HSE06 gives a N_i-F_O pair in m-HfO2 (charge +1, spin 1/2, on the O site with 3 Hf at a mean 2.08 Å, about C1 symmetry, nucleus: O with 3 Hf at 2.04 to 2.14 Å, 2.5 Å from the atom with the most spin) (remark: this charge is never the stable one) a ¹⁷O A-tensor eigenvalue of smallest magnitude of -6.01 MHz, an intermediate-magnitude principal value of the ¹⁷O hyperfine tensor of -6.25 MHz, a ¹⁷O HFC principal value Aii (greatest in magnitude) of -33.5 MHz and a core contribution to the ¹⁷O Fermi contact term of 7.42 MHz.
HSE06 gives Ga-site Tc in InGaZnO4 [P2/m, no. 10] (Ga and Zn ordered in rows, charge +2, spin 1, about Cs symmetry, nucleus: O with 1 Tc at 1.94 Å and 3 In at 2.25 to 2.31 Å, 1.94 Å from the atom with the most spin) a ¹⁷O A-tensor eigenvalue of smallest magnitude of -5.97 MHz, an intermediate-magnitude principal value of the ¹⁷O hyperfine tensor of 6.88 MHz, a ¹⁷O HFC principal value Aii (greatest in magnitude) of -7.66 MHz and a core contribution to the ¹⁷O Fermi contact term of 5.95 MHz.
HSE06 predicts that N_O in orthorhombic Si2N2O [Cmc21] (charge 0, spin 1/2, about Cs symmetry, nucleus: O with 2 Si at 1.62 Å, 5.19 Å from the atom with the most spin, mean of 2 alike) has a ¹⁷O A-tensor eigenvalue of smallest magnitude of -2.00 MHz, an intermediate-magnitude principal value of the ¹⁷O hyperfine tensor of -2.05 MHz, a ¹⁷O HFC principal value Aii (greatest in magnitude) of -3.27 MHz and a core contribution to the ¹⁷O Fermi contact term of 0.24 MHz.
HSE06 predicts that V_Zr in monoclinic ZrHfO4 [Pc] (polar orthorhombic phase, Hf and Zr in alternate (001) planes, charge -3, spin 1/2, about C1 symmetry, nucleus: O with 1 Hf at 2.12 Å, 1 Zr at 2.13 Å and 1 O at 2.20 Å, with the most spin) (remark: this charge is never the stable one) has a ¹⁷O A-tensor eigenvalue of smallest magnitude of 76.8 MHz, an intermediate-magnitude principal value of the ¹⁷O hyperfine tensor of 78.4 MHz, a ¹⁷O HFC principal value Aii (greatest in magnitude) of -292 MHz and a core contribution to the ¹⁷O Fermi contact term of 106 MHz.
HSE06 predicts that S_O in bixbyite In2O3 [Ia-3] (charge +3, spin 1/2, about C1 symmetry, nucleus: O with 4 In at 2.07 to 2.31 Å, 3.26 Å from the atom with the most spin) (remark: this charge is never the stable one) has a ¹⁷O A-tensor eigenvalue of smallest magnitude of 3.85 MHz, an intermediate-magnitude principal value of the ¹⁷O hyperfine tensor of 4.00 MHz, a ¹⁷O HFC principal value Aii (greatest in magnitude) of -25.1 MHz and a core contribution to the ¹⁷O Fermi contact term of 8.48 MHz.
HSE06 predicts that a vacancy of O in monoclinic ZrO2 [P21/c] (charge +1, spin 1/2, on the O site with 3 Zr at a mean 2.09 Å, about C1 symmetry, nucleus: O with 4 Zr at 2.12 to 2.36 Å, 4.43 Å from the atom with the most spin) has a ¹⁷O A-tensor eigenvalue of smallest magnitude of -2.42 MHz, an intermediate-magnitude principal value of the ¹⁷O hyperfine tensor of -2.85 MHz, a ¹⁷O HFC principal value Aii (greatest in magnitude) of -13.7 MHz and a core contribution to the ¹⁷O Fermi contact term of 2.00 MHz.
HSE06 gives N_i in ZnO (charge +2, spin 1/2, about Cs symmetry, nucleus: O with 4 Zn at 1.93 to 1.97 Å, 2.71 Å from the atom with the most spin, mean of 2 alike) (remark: this charge is never the stable one) a ¹⁷O A-tensor eigenvalue of smallest magnitude of -0.84 MHz, an intermediate-magnitude principal value of the ¹⁷O hyperfine tensor of -0.99 MHz, a ¹⁷O HFC principal value Aii (greatest in magnitude) of -5.25 MHz and a core contribution to the ¹⁷O Fermi contact term of 0.82 MHz.
HSE06 predicts that V_O in tetragonal ZrSiO4 [I41/amd] (charge -1, spin 1/2, about Cs symmetry, nucleus: O with 1 Si at 1.63 Å and 2 Zr at 2.14 to 2.26 Å, 3.98 Å from the atom with the most spin, mean of 2 alike) has a ¹⁷O A-tensor eigenvalue of smallest magnitude of -5.05 MHz, an intermediate-magnitude principal value of the ¹⁷O hyperfine tensor of -5.15 MHz, a ¹⁷O HFC principal value Aii (greatest in magnitude) of -7.23 MHz and a core contribution to the ¹⁷O Fermi contact term of 0.30 MHz.
HSE06 predicts that an O_i-O_i pair in alpha-quartz SiO2 [P3221] (charge +1, spin 1/2, about C2 symmetry, nucleus: O with 1 O at 1.16 Å, part of the defect and with the most spin, mean of 2 alike) has a ¹⁷O A-tensor eigenvalue of smallest magnitude of 44.2 MHz, an intermediate-magnitude principal value of the ¹⁷O hyperfine tensor of 64.2 MHz, a ¹⁷O HFC principal value Aii (greatest in magnitude) of -220 MHz and a core contribution to the ¹⁷O Fermi contact term of 82.2 MHz.
HSE06 predicts that B_Mg in MgO (charge 0, spin 1/2, about C3v symmetry, nucleus: O with 1 B at 1.53 Å and 5 Mg at 2.09 to 2.38 Å, 1.53 Å from the atom with the most spin, mean of 3 alike) has a ¹⁷O A-tensor eigenvalue of smallest magnitude of -55.9 MHz, an intermediate-magnitude principal value of the ¹⁷O hyperfine tensor of -56.3 MHz, a ¹⁷O HFC principal value Aii (greatest in magnitude) of -74.1 MHz and a core contribution to the ¹⁷O Fermi contact term of 2.78 MHz.
HSE06 gives a V_Al-Cl_O pair in α-Al2O3 (charge +1, spin 1/2, about C1 symmetry, nucleus: O with 3 Al at 1.88 to 1.92 Å, with the most spin) (remark: the ground state is unsure) a ¹⁷O A-tensor eigenvalue of smallest magnitude of 35.3 MHz, an intermediate-magnitude principal value of the ¹⁷O hyperfine tensor of 35.8 MHz, a ¹⁷O HFC principal value Aii (greatest in magnitude) of -291 MHz and a core contribution to the ¹⁷O Fermi contact term of 91.4 MHz.
HSE06 predicts that a vacancy of Sr in tetragonal SrTiO3 [I4/mcm] (charge -1, spin 1/2, about C1 symmetry, nucleus: O with 2 Ti at 1.89 to 2.06 Å and 2 Sr at 2.64 to 2.74 Å, 2.71 Å from the atom with the most spin, mean of 2 alike) (remark: this charge is never the stable one; some of the distortion may be the host's own) has a ¹⁷O A-tensor eigenvalue of smallest magnitude of 0.75 MHz, an intermediate-magnitude principal value of the ¹⁷O hyperfine tensor of 0.85 MHz, a ¹⁷O HFC principal value Aii (greatest in magnitude) of -20.6 MHz and a core contribution to the ¹⁷O Fermi contact term of 6.08 MHz.
HSE06 predicts that F on O's site in rutile TiO2 [P42/mnm] (charge 0, spin 1/2, about Cs symmetry, nucleus: O with 3 Ti at 1.88 to 2.02 Å, 2.02 Å from the atom with the most spin) has a ¹⁷O A-tensor eigenvalue of smallest magnitude of 0.45 MHz, an intermediate-magnitude principal value of the ¹⁷O hyperfine tensor of 9.07 MHz, a ¹⁷O HFC principal value Aii (greatest in magnitude) of 11.7 MHz and a core contribution to the ¹⁷O Fermi contact term of -1.41 MHz.
HSE06 predicts that N_O in β-Ga2O3 [C2/m] (charge 0, spin 1/2, on the O site with 3 Ga at a mean 1.87 Å, about Cs symmetry, nucleus: O with 3 Ga at 1.84 to 1.95 Å, 2.99 Å from the atom with the most spin, mean of 2 alike) has a ¹⁷O A-tensor eigenvalue of smallest magnitude of 0.75 MHz, an intermediate-magnitude principal value of the ¹⁷O hyperfine tensor of 0.86 MHz, a ¹⁷O HFC principal value Aii (greatest in magnitude) of -5.36 MHz and a core contribution to the ¹⁷O Fermi contact term of 1.46 MHz.
HSE06 predicts that a H_i-V_Sn pair in cassiterite (SnO2) (charge -2, spin 1/2, about C1 symmetry, nucleus: O with 2 Sn at 2.07 to 2.10 Å, with the most spin) has a ¹⁷O A-tensor eigenvalue of smallest magnitude of 81.6 MHz, an intermediate-magnitude principal value of the ¹⁷O hyperfine tensor of 85.7 MHz, a ¹⁷O HFC principal value Aii (greatest in magnitude) of -317 MHz and a core contribution to the ¹⁷O Fermi contact term of 114 MHz.